Calculated properties

crystal	space group	theory	energy of the nonpolar reference structure relative to the polar phase [meV atom⁻¹]
β-silver gallium oxide	-	r2SCAN meta-GGA	102
VTiLa2N5	Cmc21	r2SCAN meta-GGA	207
RuAsSe	P21	r2SCAN meta-GGA	414
VHfLa2N5	Cmc21	r2SCAN meta-GGA	245
PrSiP3	Pna21	r2SCAN meta-GGA	130
MoWSe4	Cmm2	r2SCAN+rVV10	787
TeSe2	P1	r2SCAN+rVV10	68.2
WTe2	R3m	r2SCAN+rVV10	185